First-principles data

r2SCAN meta-GGA gives BAs (boron monoarsenide) (F-43m, no. 216) (in compression along [111], other stresses relaxed) a shortest B-As distance (among the unstrained crystal's neighbours, at the highest stress) of 1.88 Å and a longest B-As distance (among the unstrained crystal's neighbours, at the highest stress) of 2.08 Å.